{"compound": "orthorhombic Pd3S (001)/orthorhombic Ti9Se2 (010) stack", "method": "r2SCAN+rVV10", "ideal work of separation (W_sep) [J/m2]": 2.80, "minimum distance across the interface d_min [Å]": 2.41, "contact potential difference [eV]": 0.587}
{"compound": "P21/m TaSe3(001) on R-3m KLaTe2(10-14)", "method": "r2SCAN+rVV10", "minimum distance across the interface d_min [Å]": 3.14, "interface dipole potential step ΔV [eV]": 0.710}
{"compound": "Cmcm VB(111) on P63/mmc AuSn(10-10), fit 2", "method": "r2SCAN+rVV10", "ideal work of separation (W_sep) [J/m2]": 2.14, "minimum distance across the interface d_min [Å]": 2.16, "contact potential difference [eV]": 0.394}
{"compound": "cubic Co2FeAl (111)/trigonal CaO2H2 (0001) interface", "method": "r2SCAN+rVV10 with HSE06 band edges", "remark": "this method failed a lab check: a barrier's change between two metals on one substrate", "Schottky barrier to the conduction band [eV]": 2.19, "Schottky barrier to the valence band [eV]": 3.95}